According to r2SCAN meta-GGA, a thin film exposing the (010) face of Sn6Mg5Ca (~14 Å thick ({110} of the parent tetragonal lattice), outermost Mg replaced by Li) (remark: doubtful) has an E_vac − E_F of 3.63 eV.
At the r2SCAN meta-GGA level, a substitutional Ag impurity at the Li site in cubic RuBa2LiO6 (#225) (site fraction 1/4) shows an average DOS within approximately ±0.4 eV of the Fermi level of 0.424 states/eV per atom, a spin polarization near E_F of 74.57 %, a total spin moment per cell of 5.164 μB and a maximum spin magnetic moment on a single atom of 0.786 μB.
According to r2SCAN meta-GGA, a substitutional Ba impurity at the Ti site in C15 Co2Ti (#227) (site fraction 1/8) has an a-axis length of 6.701 Å, a ⟨d_NN⟩ (dopant site, 16-fold coordination) of 2.981 Å and a ΔV/V (per-atom volumes) of 5.689 %.
At the DFT (PBEsol) level, trigonal Ni2CoV2Si4 (#156) shows a lowest optical phonon frequency at Γ (imaginary shown as negative) of 119.8 cm-1.
At the BLYP level, the (100) tetragonal ordered PbSe0.5Te0.5 surface (#141) (6.3 Å thick layer) shows a VBM depth below vacuum of 4.19 eV.
At the r2SCAN meta-GGA level, Pd2CuSn (P4/mmm) shows an a-axis length of 4.028 Å and a c of 3.786 Å.
At the r2SCAN meta-GGA level, tetragonal ordered Cs0.5Rb0.5CaAs (#99) shows a hole effective mass m_h* harmonically averaged over directions of 0.984 mₑ and a 50th-percentile optical transition energy of 4.192 eV.
At the r2SCAN meta-GGA level, a neutral Al-site vacancy (next to 8 Ag and 4 Al) in monoclinic Al3CuAg4 (#10) (32-atom supercell, referenced to the pure elements) shows an energy of formation of 0.38 eV.
At the HSE06 hybrid DFT level, the (100) surface of FeCoSn4 (I422) (12.6 Å film) (remark: doubtful: it includes the strain energy of another functional's geometry) shows a surface energy γ of 0.84 J m⁻².
At the r2SCAN meta-GGA level, a thin film exposing the (110) face of SnZnRhIr (roughly 9 Å in thickness, outermost Ir sites occupied by Co) shows a magnetic moment per atom of 0.16 μB per atom.
At the r2SCAN meta-GGA level, monoclinic SnBi2FeO6 (#14) shows a maximum spin magnetic moment on a single atom of 3.527 μB.
According to DFT (PBEsol), the (100) orthorhombic CoBaO3 surface (#63) (8.5 Å thick layer) has an E_vac − E_F of 4.57 eV.
According to HSE03, the (100) monoclinic Sc5GeSe5 surface (#12) (11.4 Å thick layer) has an E_vac − E_F of 3.66 eV.
At the r2SCAN+rVV10 level, orthorhombic B4PN3 (#44) shows a mean atomic volume of 10.8 Å³/atom.
According to DFT (PBEsol), a substitutional Sn impurity at the Ir site in cubic IrMo3 (#223) (site fraction 1/8) has an average DOS within approximately ±0.4 eV of the Fermi level of 0.997 states/eV per atom.
At the HSE06 hybrid DFT level, the (001) monoclinic SnBa2Te3 surface (#15) (13.6 Å thick layer) shows a theoretical minimum direct band gap of 2.240 eV.
According to r2SCAN+D4, monoclinic ordered Mg0.2Cd0.8Se (#8) has a theoretical E_gap of 1.40 eV.
According to DFT (PBEsol), the (001) monoclinic RuTiO4 surface (#14) (4.9 Å thick layer) has a surface energy γ of 1.26 J m⁻².
At the r2SCAN+SOC level, a substitutional Si impurity at the Pd site in B2 AlPd (#221) (site fraction 1/16) shows an average DOS within approximately ±0.4 eV of the Fermi level of 0.278 states/eV per atom.
At the DFT (PBEsol) level, the (110) surface of TaRu2In (Fm-3m) (8.9 Å film) shows an E_vac − E_F of 4.52 eV.
According to r2SCAN meta-GGA, a neutral Si-site vacancy (next to 4 Mo, 2 Si and 4 Ta) in monoclinic Mo2WTa2Si3 (#15) (32-atom supercell) has an average DOS within approximately ±0.4 eV of the Fermi level of 0.512 states/eV per atom.
At the HSE06 hybrid DFT level, a substitutional W impurity at the Mo site in tetragonal Fe2MoV5 (#139) (site fraction 1/4) shows an average DOS within approximately ±0.4 eV of the Fermi level of 0.407 states/eV per atom.
According to DFT (PBEsol), a substitutional P impurity at the Si site (site 4 of 4) in monoclinic TiSi4C5 (#8) (site fraction 1/12) (remark: doubtful) has a total spin moment per cell of 0.140 μB and a maximum spin magnetic moment on a single atom of 0.021 μB.
According to HSE06 hybrid DFT, tetragonal SnTa8 (#139) has a theoretical E_gap of 0.00 eV.